Simulation summary

B4N2PAs (Cm) by GFN1-xTB (tight binding) (remark: doubtful: it relaxed to a cell whose proportions differ from the given one's by over 8%) => volume 9.9 Å³ per atom
orthorhombic CoOBr (Pmmn) by BEEF-vdW => volume 17.1 Å³ per atom
tetragonal LaNiCuSi2 (P4/nmm), (001) plane strained biaxially by +1.5% by SevenNet-0 (machine-learned potential) => volume 16.8 Å³ per atom
orthorhombic LaCoIr (Imma), under an applied pressure of 5 GPa by DFT-r2SCAN => volume 16.9 Å³ per atom
rhombohedral KCd2Zn2As3 (R-3m) by DFT-r2SCAN => volume 24.5 Å³ per atom
monoclinic Mg2Sc2Pd3Pt9 (Cm), Cm ordering, 42% unlike pairs by DFT-r2SCAN => volume 15.4 Å³ per atom
orthorhombic Zr3GaN (Cmcm), -2% [001] uniaxial strain by DFT-r2SCAN => volume 17.0 Å³ per atom
In2Ni3As (R-3m) by PET-OMat-S (machine-learned potential) => volume 15.1 Å³ per atom
Fe2Co7Pt3 (Cm) by EAM (force field) => volume 11.9 Å³ per atom
hexagonal CaInSn (P63/mmc), under an applied pressure of 2 GPa by LDA+SOC => volume 24.0 Å³ per atom
Zr3PdSi3 (C2/m) by DFT-r2SCAN => volume 17.3 Å³ per atom
tetragonal La5KS8 (I-4) by SevenNet-l3i5 (machine-learned potential) => volume 24.4 Å³ per atom